Calculated properties

[r²SCAN+rVV10] (111)-oriented ordered In₀.₅Ga₀.₅N surface [I-42d, tetragonal] (remark: may be polar): surface energy per unit area = 2.38 J/m^2
[DFT (r2SCAN)] (110)-oriented Fe₆GeB₂ surface [Immm, orthorhombic]: surface energy per unit area = 1.91 J/m^2
[r²SCAN+D4] (021)-oriented Sb₂C₄O₅F₁₂ surface [C2/c, monoclinic]: surface energy per unit area = 0.09 J/m^2
[DFT (r2SCAN)] yttrium iron germanide YFe₄Ge₂ [P4₂/mnm, tetragonal], (100) surface plane: surface energy per unit area = 1.85 J/m^2
[DFT (r2SCAN)] L10 FePd [P4/mmm], (101) surface: surface energy per unit area = 1.79 J/m^2
[r²SCAN+rVV10] Ga2SnGeS6 [Fdd2], (111) surface (remark: may be polar): surface energy per unit area = 0.49 J/m^2
[DFT (r2SCAN)] (011)-oriented ZrAsTe surface [Immm, orthorhombic]: surface energy per unit area = 0.35 J/m^2
[DFT (r2SCAN)] (010)-oriented ordered ZnSnAs₀.₅P₁.₅ surface [C2, monoclinic]: surface energy per unit area = 0.87 J/m^2